{"compound": "wurtzite AlN", "space_group": "P6₃mc, No. 186", "system": "Sc at the Al position neighboring a vacant N site, charge +2, spin 1/2, about Cs symmetry, nucleus: Al with 4 N at 1.86 to 1.91 Å, 6.17 Å from the atom with the most spin, mean of 2 alike", "method": "DD-PBE0 on HSE06 geometries", "remark": "the isotropic part lacks core polarization", "²⁷Al isotropic hyperfine coupling constant [MHz]": 5.82, "²⁷Al anisotropic hyperfine constant b (A∥ = a + 2b) [MHz]": 0.59}
{"compound": "Zn_6 on NH-terminated TiN(111), NH filling every site of the next N layer", "system": "most favorable adsorption geometry found, cluster unreacted with the surface", "method": "DFT-PBEsol", "remark": "the same calculation in r2SCAN+rVV10 missed its lab check; an idealized termination", "energy gain per atom on clustering of isolated adatoms (positive if clustering is favourable) [eV]": 0.45, "detachment energy of one atom to an isolated adatom [eV]": 0.35, "ΔE per atom relative to bulk metal [eV]": 1.00, "energy released per atom on forming the adsorbed cluster from free gas-phase atoms (positive if exothermic) [eV]": 0.58}
{"compound": "amorphous mixed oxide of indium, gallium and zinc in the atomic proportions 1:1:2", "system": "O atom (bonded to 1 Ga and 2 Zn; 3.42 Å from the defect) at an O vacancy holding one H (charge -1; as H on metal; the missing O was bonded to 1 In, 1 Ga and 2 Zn; nearest metals In at 2.0 Å, Zn at 2.0 Å, Zn at 2.1 Å, Ga at 2.2 Å and Zn at 3.4 Å)", "method": "HSE06 on r2SCAN geometries", "remark": "such values missed their lab check; a learned potential made the glass; metals trap two of the electrons, and in HSE06 such forms are almost never as stable as charge +1", "¹⁷O quadrupole coupling constant (C_Q) [MHz]": 4.67}
{"compound": "Cu diffusion along the coincidence interface of Ru(0001) with Si-terminated 3C-SiC(111)", "system": "matched at 4:3 surface cells, rotated by 30°, SiC strained by 1.4% and 1.4%", "method": "RPBE", "remark": "the same calculation in r2SCAN missed its lab check; an idealized interface; metastable, as the host can rebuild around the defect", "migration activation energy Em of interstitial(cy) Cu parallel to [21̄1̄0] [eV]": 0.47, "migration activation energy Em of interstitial(cy) Cu parallel to [011̄0] [eV]": 0.47}
{"compound": "antiparallel bilayer SnS₂ sliding from AbC AcB to AbC BaC stacking", "system": "εxx = εyy = +2%, atomic planes listed from the bottom, A/B/C for anions and a/b/c for cations", "method": "optB86b-vdW", "remark": "not checked against measurements; this method probably binds layers somewhat too strongly", "binding energy per area between adjacent layers [meV Å⁻²]": 19.81, "energy barrier to lateral sliding of the layers [meV per unit cell]": 21.91, "areal sliding energy barrier [meV Å⁻²]": 1.806}
{"compound": "pristine Ir(111)", "system": "band of the in-plane vibration of H bonded to three Ir (the 3rd highest in wavenumber of 3 such; one mode per cell) at the reacting site after the step SiH3* → SiH2* + H* (earlier: SiH4 dissociates at its bond to H), cell area 1.0 nm²", "method": "DFT-PBEsol", "remark": "not checked against measurements; one H had left the Si atom beforehand, which the equation doesn't show; the product may have lower forms", "infrared intensity I⊥ (per cell, field perpendicular to the surface plane) [km/mol]": 0.0}
{"compound": "amorphous mixed oxide of indium, gallium and zinc in the atomic proportions 1:3:2", "system": "O atom (bonded to 1 Ga and 2 Zn; 3.75 Å from the defect) at an O vacancy (charge 0; the missing O was bonded to 2 Ga and 1 Zn; nearest metals Ga at 1.7 Å, Ga at 1.7 Å, Zn at 2.8 Å, Ga at 3.2 Å and Ga at 3.3 Å)", "method": "LAK on r2SCAN geometries", "remark": "such values missed their lab check; a learned potential made the glass", "¹⁷O quadrupole coupling constant (C_Q) [MHz]": 4.60}
{"compound": "a-InZnO (In:Zn = 1:5)", "system": "In atom (neighbours O at 2.14, 2.17, 2.23, 2.31 and 2.34 Å; H at 1.81 Å; nearest metal Zn at 2.75 Å; 1.81 Å from the defect) at interstitial H (charge -1; as H on metal; nearest metals In at 1.8 Å, Zn at 1.8 Å, Zn at 2.8 Å, Zn at 2.9 Å and Zn at 3.0 Å)", "method": "HSE06 ΔSCF on r2SCAN geometries", "remark": "not checked against measurements; a learned potential made the glass; usually not the lowest form at this charge; without the cell's charged background, about 0.2 eV higher per unit of positive charge", "indium 3d core-level binding energy minus its mean value in the film without defects [eV]": -0.45}
{"compound": "orthorhombic Sb₂Se₃", "system": "Sn at the Sb position, 4c Wyckoff site, 5 Se neighbors, mean distance 2.84 Å", "method": "r2SCAN+rVV10", "no. of unpaired e⁻ (charge 0)": 1, "no. of unpaired e⁻ (charge -1)": 0.0}
{"compound": "hexagonal La₂O₃", "space_group": "P3̄m1, No. 164", "system": "Sb at the La position, charge +1, spin 1/2, about C3v symmetry, nucleus: O with 1 Sb at 1.99 Å and 3 La at 2.53 to 2.66 Å, 1.99 Å from the atom with the most spin, mean of 3 alike", "method": "PBEsol on HSE06 geometries", "remark": "this charge is never the stable one", "¹⁷O A_iso [MHz]": -48.3, "anisotropic ¹⁷O hyperfine coupling constant b (A∥ = a + 2b) [MHz]": -22.9, "CQ(¹⁷O) [MHz]": -5.18, "net spin within the atom's Voronoi cell [electrons]": 0.150}
{"compound": "tetragonal (P42/nmc) Hf0.5Zr0.5O2 with Ga on 3.12% of the cation sites and P on 3.12% of the cation sites", "system": "stress-free, one quasi-random Hf15Zr15GaPO64 cell", "method": "DFT-PBEsol", "remark": "not checked against measurements", "calculated E_gap (counting any defect levels) [eV]": 4.19}
{"compound": "adsorbed N₂O → adsorbed N₂ + adsorbed O on Ru(0001) bearing 3.1 Me-amd ligands per nm²", "system": "1.59 nm² cell, Me-amd: N,N'-dimethylacetamidinate", "method": "rev-vdW-DF2", "remark": "this method missed its lab check on clean surfaces' barriers; the saddle has no imaginary mode on a rigid slab; the saddle is mainly another motion than the bond's breaking", "ETS − EIS, with the adsorbed reactant as initial state [eV]": 0.22, "Ea,rev (from separately adsorbed products) [eV]": 3.07, "saddle-point energy with respect to the gaseous reactant [eV]": -1.01}